At the r2SCAN meta-GGA level, ZrWS4 (zirconium tungsten sulfide) (space group P-6m2) (remark: doubtful) shows an average DOS within approximately ±0.2 eV of the Fermi level of 0.162 states/eV per atom.

According to DFT-LDA, the Mo-Fe-Al compound MoFeAl6 (space group C2/m) (+2.4% biaxial strain in the (100) plane, other dimensions held) has an average DOS within approximately ±0.2 eV of the Fermi level of 0.540 states/eV per atom, a ΔE vs. the undeformed cell of 16.59 meV per atom and a mean in-plane stress (negative in compression) of 7.696 GPa.

According to r²SCAN+rVV10, PtPdSi2 (space group P21/m) has an average DOS within approximately ±0.2 eV of the Fermi level of 0.221 states/eV per atom.

Experimentally, Fe (Fm-3m) has a Young's modulus of 120 GPa (austenite (fcc), 1185 K, dynamic technique) and an ordered moment of 0.7 μB (γ, for Fe, neutron diffraction). Experimentally, Fe (α, Im-3m) has a shear modulus of 82 GPa (293 K). According to GGA-PBE, fcc iron (space group Fm-3m) (remark: not the ground state) has an average DOS within approximately ±0.2 eV of the Fermi level of 1.478 states/eV per atom, an average vF of 3.755 10⁵ m/s, a spin polarisation of the electronic states near the Fermi level of 15.24 %, a GH of 139.2 GPa, a Young's modulus (Voigt–Reuss–Hill average) of 342.2 GPa and a maximum spin magnetic moment on a single atom of 1.039 μ_B.